{"compound": "a shorted capacitor of polar (Pca21) Hf0.5Zr0.5O2 (001) between Ti-ended TiN(111) electrodes", "system": "8 cation planes thick, ordered alloy, rock-salt TiN strained to fit the film, abrupt single-domain model, polarization counted from cubic fluorite, with 1/2 H added for each outermost cation at its top interface, polarized toward the top interface", "method": "r2SCAN+rVV10", "remark": "not checked against measurements; the reference film became distorted at an interface; includes any change in the interface's reconstruction", "energy change from the stoichiometric interface (relative to H2 at 0 K, uncorrected) [eV per H added]": -0.65}